PBE0 run on SnSi4C5 (I-4m2), under biaxial strain of +0.75% in the (001) plane finished: calculated energy band gap = 2.7 eV
DFT-r2SCAN run on ScZnAlO4 (R3m) finished: calculated energy band gap = 3.9 eV